Crystal	Space group	Case	experimental value	Functional	Result
ordered Ge$_{0.5}$Si$_{0.5}$C	P-6m2	at 3 GPa	-	r2SCAN+D3(BJ)	lattice constant a 3.135 Å; lattice constant c 6.485 Å; density 3.754 g/cm³; mean distance to the nearest neighbour 1.810 Å; shortest distance from C to its first shell of neighbours 1.810 Å; longest distance from C to its first shell of neighbours 1.810 Å
Ir-In compound IrIn$_6$	P4/mmm	-2% (001) biaxial strain	-	r²SCAN	lattice constant a 4.497 Å; lattice constant c 8.210 Å; density 8.812 g/cm³; mean distance to the nearest neighbour 2.872 Å; shortest distance from In to its first shell of neighbours 2.748 Å; longest distance from In to its first shell of neighbours 3.381 Å
lanthanum palladium arsenide LaPd$_2$As$_2$	Fmmm	-	-	r²SCAN	lattice constant a 6.120 Å; lattice constant b 6.127 Å; lattice constant c 10.44 Å; density 8.511 g/cm³; mean distance to the nearest neighbour 2.688 Å; mean distance from Pd to its 4 nearest neighbours 2.553 Å
C$_4$CuK$_3$N$_4$	R3c	-	density = 2.03 g/cm³	r²SCAN	lattice constant a 9.647 Å; lattice constant c 17.03 Å; density 2.068 g/cm³; mean distance to the nearest neighbour 1.640 Å
half-Heusler NiSnTi	-	-	a = 5.94 Å (half-Heusler), density = 7.14 g/cm³ (AgAsMg type, powder, X-ray density)	PBEsol	lattice constant a 5.870 Å; density 7.399 g/cm³; mean distance to the nearest neighbour 2.542 Å
Cd$_2$Cs$_2$SSe$_2$	C2/m	-1% (100) biaxial strain	-	HSE06	lattice constant a 14.53 Å; lattice constant b 4.409 Å; lattice constant c 8.724 Å; density 4.756 g/cm³; mean distance to the nearest neighbour 2.804 Å; shortest distance from S to its first shell of neighbours 2.487 Å
PbZrO3	P21/m	-	PbZrO3 (Pbam): density = 8.3 g/cm³	r²SCAN	lattice constant a 5.632 Å; lattice constant b 3.485 Å; lattice constant c 7.169 Å; density 8.228 g/cm³; mean distance to the nearest neighbour 2.124 Å; β of the conventional cell 96.39 °
zirconium vanadium germanide ZrVGe	P4/nmm	-	-	PBEsol	lattice constant a 3.684 Å; lattice constant c 7.270 Å; density 7.232 g/cm³; mean distance to the nearest neighbour 2.626 Å; mean distance from Ge to its 9 nearest neighbours 2.675 Å
Ti-Mn-In compound Ti$_2$MnIn	Cmmm	-	-	r²SCAN	lattice constant a 4.352 Å; lattice constant b 4.353 Å; lattice constant c 6.718 Å; density 6.928 g/cm³; mean distance to the nearest neighbour 2.668 Å; mean distance from In to its 12 nearest neighbours 2.987 Å
ordered Ga$_{0.5}$Al$_{0.5}$Bi	R3m	-	-	r²SCAN	lattice constant a 4.500 Å; lattice constant c 22.02 Å; density 6.638 g/cm³; mean distance to the nearest neighbour 2.752 Å
ordered PbS$_{0.75}$Te$_{0.25}$	C2/m	-	-	HSE06	lattice constant a 14.34 Å; lattice constant b 4.313 Å; lattice constant c 7.463 Å; density 7.689 g/cm³; mean distance to the nearest neighbour 3.015 Å; β of the conventional cell 99.83 °
C$_5$Si$_3$Ti$_2$	Imm2	-	-	PBEsol	lattice constant a 3.145 Å; lattice constant b 16.31 Å; lattice constant c 4.412 Å; density 3.524 g/cm³; mean distance to the nearest neighbour 1.915 Å